DFT results

With PET-OMAD-S+D3(BJ) (machine-learned potential), we obtain for orthorhombic YTaIr₂Sb₂ [#31] a lowest zone-center optical phonon frequency (negative if imaginary) of 73.79 cm-1.